Calculations on Zr diffusion within the Σ5 symmetric tilt grain boundary with (310) boundary plane and [001] tilt axis in fcc Rh with RPBE (remark: the same calculation in r2SCAN missed its lab check; may depend on the cell's width) yield an energy of the pair of substitutional Zr and a vacancy on Rh sites above the most stable state of Zr there of 1.13 eV.